DFT results

Cd3Zn5S4Se4 in P3m1
functional: LDA
harmonic average of the effective mass of holes over crystal directions: 0.331 m_0

tetragonal HfZrSn2O8 in P422
functional: r2SCAN
remark: doubtful
harmonic average of the effective mass of holes over crystal directions: 1.810 m_0

monoclinic CCl3F3Ge in C2/m
functional: HSE06+D3
remark: doubtful
harmonic average of the effective mass of holes over crystal directions: 4.590 m_0

orthorhombic Y2ScGaN4 in Pmmm
functional: r2SCAN
harmonic average of the effective mass of holes over crystal directions: 0.365 m_0